Computed values

gaseous YCp3(NH3) by PBE0-D3(BJ) => min. d(Y-C) (central atom–ligand) 2.682 Å, longest yttrium-carbon distance from centre to ligand 2.739 Å, interatomic distance between the central yttrium atom and the nitrogen atom of the ligand 2.497 Å, intrinsic atomic orbital (IAO) charge of the central Y atom 1.18 e, net Bader charge on the Y center 1.96 e